Simulation summary

| Compound | Case | Theory | Remark | TS energy relative to separated reactants [eV] | Activation barrier relative to the adsorbed state [eV] |
|---|---|---|---|---|---|
| bare a-HfO2 | reaction [C6H6N]* + Ru(tmm)(CO)3 → [C6H6N]Ru(tmm)(CO)2* + CO (Ru(tmm)(CO)3 = tricarbonyl(trimethylenemethane)ruthenium) at a full inhibitor layer of aniline (bound by aniline → C6H6N* + H*; 1.7 per nm²), less one molecule per cell,, A = 1.19 nm² per cell | optB88-vdW//r²SCAN+rVV10 | not checked against measurements; an unconfirmed saddle; one patch of a glass that a learned potential made; the reference layer relaxed to a lower form | 0.45 | 1.56 |